## Hf₄Lu₂BaS₁₂ in P-1
r²SCAN+rVV10 results
net moment: 0.00 μB per atom

## neodymium aluminum oxide (NdAlO₃) in Imma
HSE06 results
remark: 4f levels left out
calculated band gap: 5.20 eV

## Cu₃InB₂O₆ in R-3
r2SCAN results
density: 5.51 g/cm³
energy above competing phases: 161 meV/atom
cohesive energy: 5.16 eV/atom

## Ho2ScHfRe6Ir2 in P3m1, (10-13) surface
r2SCAN results
surface energy: 2.62 J/m²

## MnRh₂Sb in I4/mmm
r2SCAN results
volume: 15.3 Å³ per atom

## Pt₂W₄C₃ in P6₃/mmc, (0001) face
r2SCAN results
work function: 4.75 eV

## Pd₁₆Ta₅Ti₇ in P4mm
r2SCAN results
shear modulus: 46 GPa
Young's modulus: 127 GPa

## Zn₁₃K₂Se₁₄ in P-4m2
r²SCAN+rVV10 results
energy of formation: -0.86 eV per atom

## Mg₃Na₆Ge₄Se₁₂ in P2
HSE06 results
calculated band gap: 2.93 eV

## Nb₄TaBaRbO₉ in P4mm
r2SCAN results
net moment: 0.00 μB per atom

## realgar (arsenic monosulfide) in P2₁/c, (210) face
r²SCAN+rVV10 results
surface energy: 0.19 J/m²

## Pr₅CaC₂Br₉ in Cm
r2SCAN results
bulk modulus: 23 GPa

## AgNaGeS₃ in Cc
r²SCAN+rVV10 results
energy of formation: -0.63 eV per atom

## Y₂BaSiO₃N₂ in I4cm
r²SCAN+rVV10 results
volume: 13.2 Å³ per atom

## half-Heusler RuZrTe, (110) face
r2SCAN results
remark: on (110), with the saddle 0.18 eV below the gas
barrier to splitting gaseous H2 in r2SCAN: 0 eV

## manganese monoboride (MnB) in Cmcm
r2SCAN results
energy of formation: -0.46 eV per atom
measured: MnB (orthorhombic, Pnma): formation enthalpy -75.3 kJ/mol, or -0.39 eV/atom (298.15 K)

## V₃Cr₂Sc₃Co₄O₁₆ in P2, (1-10) face
r2SCAN results
surface energy: 1.34 J/m²

## Ti₂₄CsN₂₇ in P-31m
r2SCAN results
net moment: 0.00 μB per atom

## AuBeF₇ in P3
r²SCAN+rVV10 results
energy of formation: -1.72 eV per atom

## TaHfN₃ in Pnma, (110) face
r2SCAN results
surface energy: 0.85 J/m²

## Hf₂CAs₂ in P-3m1
r2SCAN results
energy of formation: -0.67 eV per atom

## V₃Ta₂Si in P6₃/mmc
r2SCAN results
bulk modulus: 206 GPa

## Ca10(O2)(PO4)6 in P-3, (01-11) surface
r2SCAN results
surface energy: 1.02 J/m²

## MoTa₃KSi₈N₁₆ in P-6m2, (0001) face
r2SCAN results
remark: may be polar
surface energy: 0.42 J/m²

## Ag3ReO4Te in P212121
r2SCAN results
calculated band gap: 1.75 eV

## WV₄Si₃ in I4/mcm
r2SCAN results
energy of formation: -0.52 eV per atom

## GaIr₄Ge₄ in P-4c2
r2SCAN results
density: 12.72 g/cm³
energy above competing phases: 43 meV/atom
cohesive energy: 5.54 eV/atom
states at Fermi level: 0.31 per eV per atom

## Ba₂O₄H₂ in C2/m
r2SCAN results
volume: 15.4 Å³ per atom

## Be₅CuHf₃ in P-62m, (30-32) face
r2SCAN results
surface energy: 2.29 J/m²

## TaSn₂GaO₆ in R3
r2SCAN results
bulk modulus: 30 GPa

## Ir₉Co₅Mn₂ in P-6m2
r2SCAN results
calculated band gap: 0.00 eV

## Sc₆Ge₇Br₁₄Cl₁₈ in P3
r²SCAN+rVV10 results
density: 3.23 g/cm³
cohesive energy: 3.76 eV/atom